Computed values

Interstitial Ar in cubic BAs in F-43m was studied in r2SCAN, where its distance from the Ar atom to its nearest neighbour, B (charge +1) equals 1.87 Å and its distance from the Ar atom to its nearest neighbour, B (charge 0) equals 1.84 Å.